Calculations on a surface Rh atom (bonded to 9 Rh, and to Si of the adsorbate; 0.1 Å above the adsorbate-free surface's top heavy atom; one of 2 alike) beside reacted SiH2I2 (split into SiH (on Rh), H (on Rh) and 2 × I (on Rh)) on clean (111) surface of rhodium (surface concentration Γ = 1.01 nm⁻²) with r²SCAN on r²SCAN+rVV10 geometries (remark: other products may be lower) yield a Bader charge of Rh (ground state) of -0.33 e, a Bader charge of Rh (with the core hole, counting its charge) of -0.37 e and a range of the initial-state Rh 3d5/2 shifts over the like atoms (highest less lowest) of 0.19 eV.

With r2SCAN, we obtain for an added Rh atom in a-HfO₂ (net charge +2, mean of per-cell minimum-energy sites) (remark: a learned potential made the glass) a Bader charge of Rh of 0.92 e and a net spin moment of 1 μB.

With r2SCAN, we obtain for Rh on Ti's site in amorphous Ru50Ti50 (mean over sites) (remark: a learned potential made the glass) a Bader charge of Rh of -0.84 e, a Bader volume of Rh of 17.7 Å³, a magnetic moment of Rh of 0.0 μB and a distance from Rh to its nearest atom of 2.41 Å.

Calculations on one Rh atom on suspended single-layer h-BN with a double vacancy (relaxed adsorption geometry) with r²SCAN+rVV10 yield a Bader charge of Rh of 0.31 e, a Hirshfeld moment of Rh of 0.64 μB, a net spin moment of 1 μB, a shortest Rh-N distance of 1.97 Å and a shortest Rh-B distance of 2.13 Å.

Calculations on an added Rh atom in a-Al₂O₃ (charge q = 0, average of all cells) with r2SCAN (remark: a learned potential made the glass) yield a Bader charge of Rh (at the transition state of migration) of -0.20 e, a net spin moment (at the transition state of migration) of 1 μB, a distance from Rh to its nearest atom (at the transition state of migration) of 2.11 Å and a strain energy of the glass (at the transition state of migration) of 2.43 eV.

With r2SCAN, we obtain for an added Rh atom in a-Ti₄₂Si₈N₅₀ (relaxed from the largest voids, site-averaged) (remark: a learned potential made the glass) a Bader charge of Rh (at the easiest hop's saddle) of -0.47 e, a Bader volume of Rh (at the easiest hop's saddle) of 19.4 Å³, a magnetic moment of Rh (at the easiest hop's saddle) of 0.0 μB and a distance from Rh to its nearest atom (at the easiest hop's saddle) of 2.10 Å.

Calculations on an added Rh atom in a-Ta₅₀N₃₂O₁₈ (relaxed from the largest voids, site-averaged) with r2SCAN (remark: a learned potential made the glass) yield a Bader charge of Rh (at rest) of -0.75 e, a Bader volume of Rh (at rest) of 19.0 Å³, a magnetic moment of Rh (at rest) of 0.0 μB and a distance from Rh to its nearest atom (at rest) of 2.16 Å.

Calculations on one Rh atom on a free-standing 1H-WS₂ sheet with an O impurity on one S site of the upper surface (landing site for approach from below) with r²SCAN+rVV10 yield a Bader charge of Rh of 0.25 e, a Hirshfeld moment of Rh of 0.72 μB, a net spin moment of 1 μB, a shortest Rh-S distance of 2.25 Å and a shortest Rh-W distance of 2.74 Å.

Calculations on one Rh atom on a free-standing 1H-MoTe₂ sheet with an O impurity on one Te site of the upper surface (landing site for approach from below) with r²SCAN+rVV10 yield a Bader charge of Rh of -0.26 e, a Hirshfeld moment of Rh of 0.46 μB, a net spin moment of 1 μB, a shortest Rh-Te distance of 2.47 Å and a shortest Rh-Mo distance of 2.90 Å.

With r²SCAN+rVV10, we obtain for single Rh atom on freestanding 1T-HfS₂ monolayer with one S vacancy in the top S layer (landing site for approach from below) a Bader charge of Rh of -0.40 e, a shortest Rh-S distance of 2.29 Å and a shortest Rh-Hf distance of 2.67 Å.

With r²SCAN+rVV10, we obtain for one Rh atom on unsupported 1H-MoS₂ monolayer with three S columns removed around a single ring (relaxed adsorption geometry) a Bader charge of Rh of -0.43 e, a Hirshfeld moment of Rh of 0.53 μB, a net spin moment of 1 μB and a shortest Rh-Mo distance of 2.43 Å.

Calculations on Rh diffusion via vacancies in Mo (Im-3m) (occupying the Mo lattice site, associated with a missing Mo atom) with r2SCAN yield a Bader charge of Rh (at the transition state) of -1.01 e, a magnetic moment of Rh (at the transition state) of 0.0 μB, a relaxation volume (at the transition state) of -8.1 Å³ and a shortest Rh-Mo distance (at the transition state) of 2.65 Å.

Calculations on an extra Rh atom in amorphous Ta39Al14N47 (relaxed from the largest voids, mean over sites) with r2SCAN (remark: a learned potential made the glass) yield a Bader charge of Rh (at rest) of -0.92 e, a Bader volume of Rh (at rest) of 19.3 Å³, a magnetic moment of Rh (at rest) of 0.0 μB and a distance from Rh to its nearest atom (at rest) of 2.17 Å.

With r²SCAN+rVV10, we obtain for one Rh atom on free-standing monolayer 1T-ZrS2 with two S vacancies, one in each face and as close as they can be (where it lands) a Bader charge of Rh of -1.01 e and a shortest Rh-Zr distance of 2.54 Å.

Calculations on one Rh atom on suspended single-layer 1H-MoSe₂ with a vacancy cluster of one Mo plus three nearest-neighbour Se atoms, cut from the top face (at its adsorption site for approach from above) with r²SCAN+rVV10 yield a Bader charge of Rh of -0.12 e, a Hirshfeld moment of Rh of 0.03 μB, a net spin moment of 1 μB, a shortest Rh-Se distance of 2.39 Å and a shortest Rh-Mo distance of 2.78 Å.

Calculations on Rh on Ir's site at the top of the slip by 1/6[11-2] on (111) in Ir (Fm-3m) with r2SCAN yield a Bader charge of Rh (on the site nearest the fault plane) of 0.12 e, a distance from Rh to its nearest atom (on the site nearest the fault plane) of 2.692 Å, a Bader charge of Rh (far from the fault) of 0.13 e, a distance from Rh to its nearest atom (far from the fault) of 2.72 Å and a relaxation volume (far from the fault) of -0.5 Å³.

Calculations on an extra Rh atom in amorphous Ta50C25N25 (relaxed from the largest voids, mean over sites) with r2SCAN (remark: a learned potential made the glass) yield a Bader charge of Rh (at the easiest hop's saddle) of -0.51 e, a Bader volume of Rh (at the easiest hop's saddle) of 17.3 Å³, a magnetic moment of Rh (at the easiest hop's saddle) of 0.0 μB and a distance from Rh to its nearest atom (at the easiest hop's saddle) of 2.09 Å.

With r2SCAN, we obtain for the point defect Rh_Si in β-Si₃N₄ (charge +1, atom: Rh with 4 N at 1.82 to 1.94 Å, part of the defect) a Bader charge of Rh (ground state) of 1.25 e.

Calculations on Rh substituting for Ta in amorphous Ru₃₇Ta₃₇N₂₆ (mean value over the sites sampled) with r2SCAN (remark: a learned potential made the glass) yield a Bader charge of Rh of -0.20 e, a Bader volume of Rh of 16.8 Å³, a magnetic moment of Rh of 0.0 μB and a distance from Rh to its nearest atom of 2.19 Å.

Calculations on an added Rh atom in a-HfSiO₄ (charge q = +1, average of all cells) with r2SCAN (remark: a learned potential made the glass) yield a Bader charge of Rh (at the start of migration) of 0.73 e, a net spin moment (at the start of migration) of 2 μB, a distance from Rh to its nearest atom (at the start of migration) of 2.26 Å and a strain energy of the glass (at the start of migration) of 0.42 eV.

Calculations on single Rh atom on freestanding 1T-TiS₂ monolayer with one S vacancy in the top S layer (at its adsorption site for approach from above) with r²SCAN+rVV10 yield a Bader charge of Rh of -0.03 e, a Hirshfeld moment of Rh of 0.03 μB, a net spin moment of 0.99 μB, a shortest Rh-Ti distance of 2.25 Å and a shortest Rh-S distance of 2.29 Å.

Calculations on Rh substituting for Ti in amorphous Ti₃₈B₂₅N₃₇ (mean value over the sites sampled) with r2SCAN (remark: a learned potential made the glass) yield a Bader charge of Rh of -0.06 e, a Bader volume of Rh of 17.0 Å³, a magnetic moment of Rh of 0.0 μB and a distance from Rh to its nearest atom of 2.07 Å.

With r2SCAN, we obtain for Rh on W's site at the coherent twin boundary on (112) in W (Im-3m) a Bader charge of Rh (on the site nearest the fault plane) of -0.84 e, a distance from Rh to its nearest atom (on the site nearest the fault plane) of 2.747 Å, a Bader charge of Rh (far from the fault) of -0.85 e, a distance from Rh to its nearest atom (far from the fault) of 2.767 Å and a relaxation volume (far from the fault) of -1.6 Å³.

With r²SCAN+rVV10, we obtain for single rhodium adatom on suspended monolayer InSe without defects (relaxed adsorption geometry) a Bader charge of Rh of -0.16 e, a Hirshfeld moment of Rh of 0.56 μB, a net spin moment of 1 μB, a shortest Rh-Se distance of 2.30 Å and a shortest Rh-In distance of 2.56 Å.